Calculated properties

hexagonal FeCo<sub>7</sub>(11-20) [P-6m2, no. 187], film 4.9 angstroms in thickness / DFT (r2SCAN) / spin polarization ratio near the Fermi energy: -66.09 % / highest spin magnetic moment among all atomic sites: 3.216 Bohr magnetons
Fe2CoNi4 [R3m], Al substituting for Ni (site 3 of 4), 25% Al / PBEsol+DMFT / highest long-lived on-site d-electron moment in the paramagnetic (PM) phase: 1.980 Bohr magnetons / largest equal-time local magnetic moment of any d shell: 2.456 Bohr magnetons
PdAu2Cu2Zn2 [C2/m], (001) surface, 12.5 Å film / DFT-PBEsol (remark: doubtful) / electronic DOS in a window of about ±0.2 eV centered on the Fermi energy: 0.309 states/eV per atom
Ba6Sr2Pd [Fm-3m], neutral Sr-on-Ba antisite, 36-atom cell, from the pure elements / r2SCAN+D3(BJ) (remark: doubtful: it includes the strain energy of another functional's geometry) / formation enthalpy: -0.01 eV
LaNi2Zn5, (010) film, about 7 Å thick (on the ordered crystal's own axes), with Mg for the outermost Zn / SCAN+rVV10 / work function: 3.31 eV
Sc<sub>4</sub>Co<sub>2</sub>Au, (0001) film, roughly 14 angstroms thick, using the ordered phase's crystallographic axes, outermost scandium atoms replaced by zirconium / hybrid DFT (HSE06) / work function: 2.70 eV
cubic NbRhNi<sub>4</sub> [F-43m, no. 216], neutral Rh<sub>Nb</sub> defect, vs. pure elements, 24 atoms/cell / DFT (LDA) (remark: doubtful: it includes the strain energy of another functional's geometry) / formation enthalpy: 2.74 eV
RhAl5 [I4/mcm], Zn substituting for Al (2-fold site), 1 in 20 / DFT (LDA) / electronic DOS in a window of about ±0.4 eV centered on the Fermi energy: 0.356 states/eV per atom
tetragonal Mg<sub>3</sub>IrAu<sub>2</sub> [P4/mmm, no. 123], Zn<sub>Mg</sub> defect (next to 4 Au, 4 Ir and 6 Mg), substituted fraction x = 1/12 / optB88-vdW / electronic DOS in a window of about ±0.4 eV centered on the Fermi energy: 0.297 states/eV per atom
orthorhombic Fe<sub>4</sub>PtNi(110) [Pmmm, no. 47], film 8.3 angstroms in thickness / DFT-PBEsol / calculated energy band gap: 0.00 eV
hexagonal Nb<sub>2</sub>PdAl<sub>3</sub> [P6<sub>3</sub>/mmc, no. 194] / DFT-PBEsol / elastic stiffness coefficient c<sub>33</sub>: 313.5 GPa / elastic stiffness coefficient c<sub>44</sub>: 100.5 GPa / Poisson's ratio (Voigt–Reuss–Hill average): 0.246 / longitudinal sound velocity v<sub>l</sub> (polycrystalline): 6.752 km s⁻¹ / transverse acoustic velocity v<sub>T</sub> in polycrystalline form: 3.920 km s⁻¹ / Debye temperature from elastic constants: 520.5 K
Li2SnO3 [Cmc21], (100) surface, 5.0 Å film / HSE06@PBE / calculated smallest valence-to-conduction band gap at the same k-point: 4.132 eV
tetragonal TiNi<sub>5</sub>Cu<sub>2</sub>(100) [I4/mmm, no. 139], film 3.6 angstroms in thickness / DFT (LDA) (remark: doubtful: it includes the strain energy of another functional's geometry) / surface energy σ: 2.95 J/m2
monoclinic La<sub>3</sub>NiCu<sub>3</sub> [C2/m, no. 12] / PET-OMat-S (machine-learned potential) / lowest q = 0 optical phonon frequency ν<sub>opt</sub> (minus sign if imaginary): 33.33 cm-1
trigonal GaAl<sub>2</sub>As<sub>3</sub>(11-20) [P3m1, no. 156], film 6.0 angstroms in thickness / DFT (r2SCAN) / calculated energy band gap: 0.62 eV
tetragonal BaZrO<sub>3</sub> [I4/mcm, no. 140], Y<sub>Zr</sub> defect, substituted fraction x = 1/8 / DFT-PBEsol / substitution energy E<sub>sub</sub>: 3.00 eV
Rh2O3(II)-type Al<sub>2</sub>O<sub>3</sub>, Mo<sub>Al</sub> defect, 12.5% Mo-doped / hybrid DFT (HSE06) / a-axis length: 7.117 Å / unit cell dimension b: 4.872 Å / lattice constant c: 5.006 Å / average bond length at the dopant site (6 nearest neighbors): 2.088 Å / volume change per atom: 4.891 %
monoclinic NbPtS<sub>2</sub>Se<sub>2</sub> [Cm, no. 8] / rev-vdW-DF2 (remark: doubtful: it relaxed to a cell whose proportions differ from the given one's by over 8%) / calculated energy band gap: 0.00 eV
orthorhombic Rb<sub>2</sub>PdO<sub>2</sub> [Immm, no. 71], F<sub>O</sub> defect, substituted fraction x = 1/14 / DFT (r2SCAN) / total spin moment per cell: 1 Bohr magnetons / highest spin magnetic moment among all atomic sites: 0.589 Bohr magnetons
monoclinic Mg<sub>2</sub>Ga<sub>2</sub>Te<sub>2</sub>Se<sub>3</sub> [C2/m, no. 12] / rev-vdW-DF2 / a-axis length: 6.957 Å / unit cell dimension b: 4.040 Å / lattice constant c: 16.63 Å / D<sub>calc</sub>: 4.834 g/cm³ / average nearest-neighbour interatomic distance: 2.632 Å / Ga–neighbour distance averaged over the 4 closest atoms: 2.552 Å
tetragonal Cd<sub>4</sub>FeOSe<sub>4</sub> [I-4, no. 82] / DFT (r2SCAN) / volume: 24.7 Å³/atom
trigonal Ru<sub>3</sub>Rh<sub>2</sub>Co<sub>5</sub> [P3m1, no. 156] / hybrid DFT (HSE06) / electronic DOS in a window of about ±0.4 eV centered on the Fermi energy: 0.497 states/eV per atom / spin polarization ratio near the Fermi energy: -10.81 % / highest spin magnetic moment among all atomic sites: 2.292 Bohr magnetons
hexagonal Ba<sub>3</sub>Ga<sub>2</sub>Al<sub>3</sub> [P6<sub>3</sub>/mmc, no. 194], Li<sub>Ga</sub> defect, substituted fraction x = 1/8 / DFT (r2SCAN) / electronic DOS in a window of about ±0.4 eV centered on the Fermi energy: 0.435 states/eV per atom
orthorhombic Y<sub>5</sub>Ru<sub>2</sub>Ga [Fmmm, no. 69], Ge<sub>Ga</sub> defect, substituted fraction x = 1/4 / r2SCAN+rVV10 / electronic DOS in a window of about ±0.4 eV centered on the Fermi energy: 0.731 states/eV per atom
tetragonal ScPd<sub>4</sub>Au<sub>3</sub> [I4/mmm, no. 139] / SevenNet-0 (machine-learned potential) (remark: without LO-TO splitting) / highest phonon wavenumber at q = 0 (without LO–TO splitting): 169 cm-1
orthorhombic Mn<sub>2</sub>PtNi<sub>9</sub> [Cmmm, no. 65] / DFT (r2SCAN) / electronic DOS in a window of about ±0.4 eV centered on the Fermi energy: 0.821 states/eV per atom / spin polarization ratio near the Fermi energy: -56.70 % / highest spin magnetic moment among all atomic sites: 3.701 Bohr magnetons
tetragonal Pd<sub>2</sub>AuZn [P4/mmm, no. 123], Hg<sub>Au</sub> defect, substituted fraction x = 1/8 / DFT-PBEsol / electronic DOS in a window of about ±0.4 eV centered on the Fermi energy: 0.272 states/eV per atom
rhombohedral Ir<sub>3</sub>Cu<sub>2</sub> [R-3m, no. 166] / MACE-MPA-0 (machine-learned potential) / lowest q = 0 optical phonon frequency ν<sub>opt</sub> (minus sign if imaginary): 48.10 cm-1
Ba4Mg5La [P4/mmm], neutral H interstitial, 40-atom cell, from the pure elements / PET-OMat-S (machine-learned potential) / formation enthalpy: -0.51 eV
tetragonal Y<sub>2</sub>Pt<sub>3</sub>CuGe<sub>4</sub> [P-4m2, no. 115], neutral Va<sub>Y</sub> defect, vs. pure elements, 30 atoms/cell / r2SCAN+SOC / formation enthalpy: 4.36 eV
Ag3Cu7 [P4/mmm], (101) surface, 11.2 Å film / DFT-PBEsol / surface energy σ: 1.57 J/m2
BaIrRhP2 [I-4m2], neutral Ba vacancy, 25-atom cell / r2SCAN+SOC / electronic DOS in a window of about ±0.4 eV centered on the Fermi energy: 0.480 states/eV per atom